Mg-Ti-Ir compound Mg3TiIr4 (P4/mmm) by DFT-r2SCAN => field gradient Vzz (Ir) -4.40 ×10²¹ V/m², field gradient's asymmetry (Ir) 0.05